r2SCAN meta-GGA run on BaPbAl₄O₈ (P2₁) finished: shear modulus = 42 GPa, Young's modulus = 108 GPa
r2SCAN meta-GGA run on BeAl₄S₇ (C2) finished: calculated least direct gap = 3.31 eV
r2SCAN meta-GGA run on orthorhombic CaZrO₃ (Pnma) finished: bulk modulus = 163 GPa; vs expt.: bulk modulus 154 GPa
strained cells' levels (r²SCAN, without spin-orbit coupling) run on TlSe-type TlInSe₂, temperature: 600, bands: hse06, carriers: electrons, doping: 19 finished: electrons' deformation potential = 4.0 eV
r²SCAN, at 300 K with vibrations run on Mn7Ni4Al5 (P4mm) finished: volume at 300 K with vibrations by r2SCAN = 13.02 Å³ per atom
r²SCAN+rVV10 run on GaAl₂As₃ (P6₃mc) finished: energy of formation = -0.5 eV/atom
r2SCAN meta-GGA run on Zn₅Ga₁₂O₂N₁₄(410) slab (Pm) finished: surface energy = 1.6 J/m2
Boltzmann equation in r²SCAN+rVV10 run on ZnAl2GeSb4 (P2221) finished: ratio of the best direction's lattice thermal conductivity to the worst's at 300 K by the Boltzmann equation in r2SCAN = 1.17, lattice thermal conductivity in its worst direction at 300 K by the Boltzmann equation in r2SCAN = 20.76 W/(m K), mean width of the phonons, as a share of their frequency, at 300 K by the Boltzmann equation in r2SCAN = 0.48 %, mean lattice thermal conductivity in r2SCAN with dispersion forces at 300 K = 22.5 W/(m K)
HSE06 hybrid DFT run on Y₂Ge₂O₇ (C2/m) finished: calculated band gap = 5.9 eV
r²SCAN+rVV10 run on YAcSb2Te2 (P4mm) finished: net moment = 0.0 μB/atom
r²SCAN+U run on CrBO3 (R-3c), temperature: 300 (remark: without scattering by spins) finished: lattice thermal conductivity in its best direction at 300 K by the Boltzmann equation in r2SCAN+U = 50.98 W/(m K), mean lattice thermal conductivity with one isotope of each element at 300 K by the Boltzmann equation in r2SCAN+U = 50.56 W/(m K), lattice thermal conductivity along a at 300 K by the Boltzmann equation in r2SCAN+U = 50.98 W/(m K), lattice thermal conductivity along b at 300 K by the Boltzmann equation in r2SCAN+U = 50.98 W/(m K), lattice thermal conductivity along c at 300 K by the Boltzmann equation in r2SCAN+U = 46.42 W/(m K)
r²SCAN+D4 run on Lu₂Hg₉Ge₄F₂₄(001) slab (P-1) finished: surface energy = 0.3 J/m2
DFT (PBEsol) run on Li₁₂MgZn₁₂In₄Ge₁₆(211) slab (I-43m) (remark: perhaps lowered by a distortion) finished: surface energy = 0.7 J/m2
r2SCAN meta-GGA run on SnP (Cmcm) finished: volume = 23 Å³/atom
r2SCAN meta-GGA run on Cu₄AlSi (P2₁/m) finished: shear modulus = 73 GPa, Young's modulus = 189 GPa
HSE06 hybrid DFT run on BaNb₂O₄ (Pmmn) finished: calculated least direct gap = 1.49 eV, calculated band gap with spin-orbit coupling = 1.49 eV